Computed values

Task: estimate the PET-OMat-S (machine-learned potential) result for ZrWGe (P4/nmm, tetragonal).
Answer: formation energy -0.44 eV per atom

Q: What does DFT (PBEsol) give for RaMgAsH (P3m1, trigonal)?
A: The computed smallest direct gap is 1.998 eV.

Task: estimate the DFT (PBEsol) result for Nb2Ti3V4 (P-3m1, trigonal) ((0001) plane strained biaxially by +2%).
Answer: density of states within about 0.2 eV of the Fermi level 1.162 states/eV per atom, energy relative to the unstrained cell 6.559 meV/atom and mean in-plane stress, positive in tension 3.651 GPa

Task: estimate the DFT (PBEsol) result for MnRu2Li (R-3m, rhombohedral) (at a pressure of 3 GPa).
Answer: change in volume -1.364 %

Q: What does r2SCAN meta-GGA give for NaSr2Fe2N3 (C2/c) (-3% uniaxial strain along [100])?
A: The mean electron effective mass is 1.48 electron masses.

Task: estimate the r2SCAN meta-GGA result for Ti4Te5S (C2/m).
Answer: volume 23.5 Å³ per atom

Q: What does DFT (PBEsol) give for LiHf2N3 (P-3m1, trigonal)?
A: The elastic Debye temperature is 447.1 K.

Task: estimate the LMBJ result for Sr2AuAsO6 (C2/m).
Answer: mean electron effective mass 2.60 electron masses

Task: estimate the HSE06 hybrid DFT result for ordered ZnSe0.2Te0.8 (I-4m2, tetragonal).
Answer: computed band gap 2.03 eV

Q: What does r2SCAN meta-GGA give for Ni2InSn3 (P-4m2, tetragonal)?
A: The density is 8.234 g/cm³ and the mean distance to the nearest neighbour is 2.676 Å.

Q: What does HSE06 hybrid DFT give for WAlO4 (Cmmm, orthorhombic) (+1.5% biaxial strain in (001), no Poisson relaxation)?
A: The computed band gap is 0.00 eV.

Task: estimate the DFT (PBEsol) result for RhNi3Cu4 (I4/mmm, tetragonal) (at a pressure of 5 GPa).
Answer: net magnetic moment 0.16 μB per atom

Q: What does DD-PBE0 give for Cs2NaLaF6 (I4/m, tetragonal) (fixed Rb2NaLaF6 cell)?
A: The computed smallest direct gap is 11.94 eV.

Q: What does AM05 give for Na2SiMoN4 (I-4, tetragonal) ((001) plane strained biaxially by +4.5%) (remark: doubtful)?
A: The hole mass (harmonic mean over directions) is 1.771 m_e.

Q: What does HSE06 hybrid DFT give for Cu2ZnGeTe4 (Aem2, orthorhombic) (remark: doubtful)?
A: The computed band gap is 0.36 eV.

Task: estimate the DFT (PBEsol) result for Be3Zn4S5Se2 (R3m, rhombohedral).
Answer: mean electron effective mass 0.23 electron masses

Q: What does DFT (PBEsol) give for ordered Hf0.5Zr0.5Fe2 (P-3m1, trigonal) (fixed HfTiFe4 cell)?
A: The transverse speed of sound in a polycrystal is 2.758 km/s and the elastic Debye temperature is 387.6 K.

Q: What does rVV10 give for C7H9NO2Se (P1) (-1.2% uniaxial strain along [001])?
A: The energy relative to the unstrained cell is 0.183 meV/atom and the uniaxial stress, positive in tension is -0.543 GPa.

Q: What does MACE-MPA-0 (machine-learned potential) give for zincblende MnTe (remark: not the ground state)?
A: The longitudinal speed of sound in a polycrystal is 3.403 km/s, the transverse speed of sound in a polycrystal is 1.600 km/s and the elastic Debye temperature is 167.1 K.
In experiments on MnTe (hexagonal, P63/mmc), the longitudinal speed of sound is 3.42 km/s (82 K, in 40 kOe magnetic field), the transverse speed of sound is 1.83 km/s (81 K, in 40 kOe magnetic field) and the Debye temperature is 160 K.

Q: What does HSE06 hybrid DFT give for PbSnO3 (P4/mbm, tetragonal)?
A: The onset of strong absorption (10 per μm) is 4.457 eV, the reflectance at 589 nm is 15.66 %, the refractive index at 589 nm is 2.310, the extinction coefficient at 589 nm is 0.000, the refractive index at 193 nm is 2.347 and the extinction coefficient at 193 nm is 1.651.

Q: What does r2SCAN meta-GGA give for GeSc2S2Te2 (Imm2) (+1.5% uniaxial strain along [010])?
A: The lattice constant a is 5.483 Å, the lattice constant b is 5.832 Å, the lattice constant c is 11.16 Å, the density is 4.486 g/cm³, the mean distance to the nearest neighbour is 2.575 Å and the shortest distance from Sc to its first shell of neighbours is 2.513 Å.

Task: estimate the vdW-DF2 result for Ca2HfTiO6 (I4/m) (+1.6% uniaxial strain along [100]).
Answer: energy relative to the unstrained cell 1.831 meV/atom and uniaxial stress, positive in tension 3.020 GPa

Task: estimate the HSE06 hybrid DFT result for Pd6Cu2B (Fm-3m, cubic) ((001) plane strained biaxially by +3%).
Answer: density of states within about 0.2 eV of the Fermi level 0.259 states/eV per atom

Task: estimate the DFT (PBEsol) result for Ni2CuGa (P4/mmm, tetragonal).
Answer: bulk modulus 192 GPa

Task: estimate the MACE-MPA-0 (machine-learned potential) result for SrPbSn2O6 (P4_2/mcm, tetragonal).
Answer: highest zone-centre vibration of the computed cell 699.5 cm⁻¹ and energy relative to the I-42m order 5.078 meV/atom

Q: What does HSE06 hybrid DFT give for orthorhombic YAlO3 ((100) plane strained biaxially by +3%)?
A: The computed smallest direct gap is 7.039 eV.

Q: What does MEAM (force field) give for MoPd4 (I4/m, tetragonal) ((001) plane strained biaxially by +1%)?
A: The energy relative to the unstrained cell is 1.490 meV/atom and the mean in-plane stress, positive in tension is 1.544 GPa.

Q: What does DFT (PBEsol) give for Rb2CuPo2 (Ibam) (+1.5% biaxial strain in the (001) plane)?
A: The computed band gap is 0.00 eV.

Q: What does r2SCAN meta-GGA give for Fe3B (I-42m, tetragonal) (-3.6% biaxial strain in (100), no Poisson relaxation)?
A: The density of states within about 0.4 eV of the Fermi level is 0.556 states/eV per atom, the spin polarisation near the Fermi level is -19.97 % and the largest spin moment on one atom is 2.226 μB.

Q: What does r2SCAN meta-GGA give for HfTi2Cr2N5 (R3m) (-3.6% biaxial strain in the (10-10) plane)?
A: The lattice constant a is 3.068 Å, the lattice constant c is 34.98 Å, the density is 8.078 g/cm³, the mean distance to the nearest neighbour is 2.063 Å, the shortest distance from Cr to its first shell of neighbours is 2.021 Å and the longest distance from Cr to its first shell of neighbours is 2.124 Å.

Q: What does PET-OMat-S (machine-learned potential) give for Pd2B (Pnnm, orthorhombic) ([010] axis strained uniaxially by -1.6%)?
A: The energy relative to the unstrained cell is 0.897 meV/atom and the uniaxial stress, positive in tension is -1.379 GPa.

Q: What does r2SCAN meta-GGA give for ScZr2Rh4Zn (R-3m, rhombohedral) ((11-20) plane strained biaxially by -1.5%)?
A: The density of states within about 0.2 eV of the Fermi level is 0.559 states/eV per atom, the energy relative to the unstrained cell is 5.610 meV/atom and the mean in-plane stress, positive in tension is -3.750 GPa.